We ran SOGGA on Pd3Se2 [Cmcm] and found that its DOS within ~0.2 eV of E_F is 0.639 states/eV per atom.
We ran MVS on the (110) surface of Y8C4Bi [C2/m] (10.4 Å film) and found that its DOS within ~0.2 eV of E_F is 0.671 states/eV per atom.
We ran r2SCAN on Ru4Ir4Ni [I4/mmm] and found that its DOS within ~0.2 eV of E_F is 0.839 states/eV per atom.
When Sr2PdCuAs4(010) surface [Amm2] (11.0 Å film) is calculated with PBEsol (remark: doubtful), the DOS within ~0.2 eV of E_F is 0.499 states/eV per atom.
When AuAg3 [C2/m] is calculated with SOGGA, the DOS within ~0.2 eV of E_F is 0.251 states/eV per atom and the mean Fermi velocity ⟨v_F⟩ is 12.17 10⁵ m/s.
When LaHf2Ir2 [I4/mmm] is calculated with PBEsol, the DOS within ~0.2 eV of E_F is 0.829 states/eV per atom, the Voigt–Reuss–Hill shear modulus is 34.35 GPa, the Young's modulus (Voigt–Reuss–Hill average) is 95.35 GPa, the C11 is 193.2 GPa, the C12 is 118.1 GPa and the C13 is 114.8 GPa.
When Hf8Sn(100) surface [I4/mmm] (4.7 Å film) is calculated with vdW-DF-C09 (remark: doubtful), the DOS within ~0.2 eV of E_F is 1.131 states/eV per atom.
We ran WC on Sc5PtNi4(110) surface [P4/mmm] (8.9 Å film) (remark: doubtful) and found that its DOS within ~0.2 eV of E_F is 0.695 states/eV per atom.
We ran HSE06 on Ti4AuZnC2(11-20) surface [P-6m2] (4.5 Å film) and found that its DOS within ~0.2 eV of E_F is 0.458 states/eV per atom.
When PrCoGe3 [I4mm] is calculated with EV93, the DOS within ~0.2 eV of E_F is 1.147 states/eV per atom, the spin polarization near the Fermi level is 69.12 % and the largest single-site spin moment (m_max) is 1.964 Bohr magnetons.
When Pt2Cu(100) surface [Pnma] (7.6 Å film) is calculated with r²SCAN+SOC, the DOS within ~0.2 eV of E_F is 0.954 states/eV per atom.
When a film, in (110) orientation, of NbCu2 (about 10 Å thick ({100} on the underlying cubic axes)) is calculated with r2SCAN, the DOS within ~0.2 eV of E_F is 0.697 states/eV per atom.
When Sc4Ir2Rh [R-3m] is calculated with LDA, the DOS within ~0.2 eV of E_F is 0.561 states/eV per atom.
When the (001) surface of SrIrO4 [C2/c] (7.6 Å film) is calculated with MGGAC, the DOS within ~0.2 eV of E_F is 0.656 states/eV per atom.
We ran HISS on Mo8Ru [I4/mmm] and found that its DOS within ~0.2 eV of E_F is 0.601 states/eV per atom.
We ran r2SCAN on B2 RhGa(110) surface [Pm-3m] (8.5 Å film) and found that its DOS within ~0.2 eV of E_F is 0.411 states/eV per atom.
We ran r2SCAN on the (100) surface of Sc2Zn [I4/mmm] (4.9 Å film) and found that its DOS within ~0.2 eV of E_F is 1.297 states/eV per atom.
We ran PBEsol on CaPdIn2(001) surface [Cmcm] (11.6 Å film) and found that its DOS within ~0.2 eV of E_F is 0.565 states/eV per atom.
We ran r2SCAN on SrY4In5(110) surface [P4/mmm] (10.6 Å film) and found that its DOS within ~0.2 eV of E_F is 0.626 states/eV per atom.
When the (100) surface of RhAgTe4 [P2/m] (5.1 Å film) is calculated with HSE06, the DOS within ~0.2 eV of E_F is 0.639 states/eV per atom.
We ran optPBE-vdW on a film, in (001) orientation, of Cu3V2O8 (about 12 Å thick) and found that its DOS within ~0.2 eV of E_F is 0.358 states/eV per atom, its spin polarization near the Fermi level is -77.96 % and its largest single-site spin moment (m_max) is 0.484 Bohr magnetons.
When Ti4Fe5Ga(110) surface [P4/mmm] (4.1 Å film) is calculated with r²SCAN+rVV10 (remark: doubtful), the DOS within ~0.2 eV of E_F is 0.839 states/eV per atom, the spin polarization near the Fermi level is -37.40 % and the largest single-site spin moment (m_max) is 2.490 Bohr magnetons.
When La2Y3(11-20) surface [R-3m] (5.4 Å film) is calculated with HSE06, the DOS within ~0.2 eV of E_F is 1.222 states/eV per atom.
We ran optPBE-vdW on a film, in (11-20) orientation, of MgSc2Au4In (about 12 Å thick ({110} on the underlying cubic axes), with Ga for the outermost In) and found that its DOS within ~0.2 eV of E_F is 0.554 states/eV per atom.
We ran HSE06 on NbSn2(101) surface [I4/mcm] (8.6 Å film) and found that its DOS within ~0.2 eV of E_F is 0.347 states/eV per atom.
When Pd2Ga2Al [P-3m1] is calculated with PBEsol, the DOS within ~0.2 eV of E_F is 0.241 states/eV per atom.
When TaRh(001) surface [P4/nmm] (6.0 Å film) is calculated with r²SCAN-L (remark: doubtful), the DOS within ~0.2 eV of E_F is 1.214 states/eV per atom.
We ran PBEsol on the (100) surface of IrCu [P4/nmm] (10.8 Å film) and found that its DOS within ~0.2 eV of E_F is 0.883 states/eV per atom.
When Nb2Pt3(001) surface [Immm] (7.1 Å film) is calculated with HSE06, the DOS within ~0.2 eV of E_F is 0.992 states/eV per atom.
When Zr2CoNi [P21/m] is calculated with PBEsol, the DOS within ~0.2 eV of E_F is 0.838 states/eV per atom.
When TiPtCuAl(110) surface [F-43m] (8.6 Å film) is calculated with PBEsol, the DOS within ~0.2 eV of E_F is 0.614 states/eV per atom.
When PdSn(10-10) surface [P63/mmc] (10.6 Å film) is calculated with HSE06, the DOS within ~0.2 eV of E_F is 0.402 states/eV per atom.